- N replacing O near the interface of SiO2 on the polar Al0.25Ga0.75N surfaces, 1.2 Å inside the a-SiO2 layer, measured from interface 2 with the N-face (000-1) of Al0.25Ga0.75N, site bonded to 2 Si atoms: HSE06 (remark: one site in one model) net spin moment (charge state +1) 0.00 μB, length of the N atom's shortest bond, to N (charge state +1) 1.482 Å, intrinsic atomic orbital (IAO) charge of the N atom (charge state +1) -0.77 e
- H_i near Al2O3/In-terminated InP(001), 6.1 Å into the InP from interface 2, the lower cation-terminated (001) face of InP against Al2O3, bonded to 1 P at charge +1, bonded to 1 In at charge -1: HSE06 (remark: one site in one model) net spin moment (charge state 0) 1 μB, length of the H atom's shortest bond, to P (charge state 0) 1.442 Å, intrinsic atomic orbital (IAO) charge of the H atom (charge state 0) 0.00 e, largest Hirshfeld spin of one atom, on In (charge state 0) 0.32 μB
- interstitial Si near the interface of HfO2/SiO2 on Si(001), 1.3 Å into the amorphous HfO2 from interface 2, the first interface of SiO2 with HfO2, bonded to 1 Hf + 3 O at charge +2, bonded to 3 O + 1 Si at charge 0: HSE06 (remark: one site in one model; its depth differs with its charge) net spin moment (charge state +1) 1 μB, length of the Si atom's shortest bond, to O (charge state +1) 1.629 Å, intrinsic atomic orbital (IAO) charge of the Si atom (charge state +1) 1.03 e, largest Hirshfeld spin of one atom, on Hf (charge state +1) 0.36 μB
- interstitial F near the interface of amorphous HfO2 on amorphous InGaZn4O7, 6.1 Å into the amorphous InGaZn4O7 from interface 1, bonded to 1 In + 1 Zn at charge -1: HSE06 (remark: one site in one model) net spin moment (charge state -1) 0.00 μB, length of the F atom's shortest bond, to Zn (charge state -1) 2.089 Å, intrinsic atomic orbital (IAO) charge of the F atom (charge state -1) -0.67 e
- N_O defect near the interface between amorphous Al2O3 and the amorphous InGaZnO4 beneath it, distance to interface 2 = 1.8 Å, in a-InGaZnO4, nearest neighbors 2 × In, 2 × Zn: HSE06 (remark: one site in one model) net spin moment (charge state +3) 0.00 μB, length of the N atom's shortest bond, to O (charge state +3) 1.399 Å, intrinsic atomic orbital (IAO) charge of the N atom (charge state +3) -0.41 e
- H_i near the a-ZrO2/a-Al2O3 interface, host a-Al2O3, depth from interface 2: 4.7 Å, bonded neighbors: 1 O at q = +1, 2 Al at q = -1: HSE06 (remark: one site in one model) net spin moment (charge state 0) 1 μB, intrinsic atomic orbital (IAO) charge of the H atom (charge state 0) 0.03 e, largest Hirshfeld spin of one atom, on H (charge state 0) 0.38 μB
- O vacancy with added N near the amorphous HfO2/amorphous In3GaZn2O8 interface, at a depth of 0.1 Å in amorphous HfO2 from interface 1: HSE06 (remark: one site in one model) net spin moment (charge state +5) 0.00 μB, length of the N atom's shortest bond, to O (charge state +5) 1.211 Å, intrinsic atomic orbital (IAO) charge of the N atom (charge state +5) 0.33 e
- single oxygen vacancy flanked by 2 N that substitute for 2 O, near the interface of amorphous SiO2 on amorphous InGaZnO4, at a depth of 0.7 Å in amorphous InGaZnO4 from interface 2: HSE06 (remark: one site in one model; its depth differs with its charge) net spin moment (charge state -1) 1 μB, largest Hirshfeld spin of one atom, on In (charge state -1) 0.44 μB